Computed values

At the r²SCAN level, MgPd2Sb in Fm-3m, No. 225 shows a formation enthalpy of -0.59 eV/atom. According to r²SCAN, GaN: GaN with 1 C, 1 Mg and 1 H added, and 1 Ga and 1 N removed, in charge state −1, structure ed9249 has an energy relative to the starting structure of -1.83 eV. According to r2SCAN+D4, AlCuTe2 in P-42m, No. 111 has a formation enthalpy of -0.36 eV/atom. According to r²SCAN, HgTe2Ti in P6_3/mmc, No. 194 has a density of 7.04 g/cm³, an E_compound − E_competing phases of 22 meV atom⁻¹, an E_coh per atom of 3.02 eV/atom and a total density of states (TDOS) at EF of 0.31 per eV per atom. According to r²SCAN, KTaO3 in Pm-3m has a density of 7.01 g/cm³, an E_compound − E_competing phases of -86 meV atom⁻¹ and an E_coh per atom of 6.39 eV/atom. Experimentally, KTaO3 (Pm-3m) has a density of 7.012 g/cm³ (cubic perovskite). According to r²SCAN, BaGe2MgSr in Amm2, No. 38 has a density of 4.51 g/cm³, an E_compound − E_competing phases of 19 meV atom⁻¹, an E_coh per atom of 3.32 eV/atom and a total density of states (TDOS) at EF of 0.12 per eV per atom. According to r²SCAN, CuI in R3m, No. 160 has a formation enthalpy of -0.18 eV/atom. In the lab, CuI (F-43m) shows a formation enthalpy of -67.8 kJ/mol (298.15 K). According to r²SCAN, Cu3In3NTm3 in P-6, No. 174 (remark: 4f moments left out) has a magnetic moment of 0.00 μB per atom. According to r²SCAN, AuN4Zr6 in I4/mmm, No. 139 has an average volume per atom of 14.5 A^3/atom. According to r²SCAN, K4SbTe11Zr6 in Pm, No. 6 has an E_compound − E_competing phases of 20 meV atom⁻¹ and a total density of states (TDOS) at EF of 0.38 per eV per atom. According to r²SCAN, HoIrOsP2 in P4/nmm, No. 129 has an average volume per atom of 15.9 A^3/atom. According to r²SCAN, N2NiTh in Cmcm, No. 63 has a formation enthalpy of -1.04 eV/atom.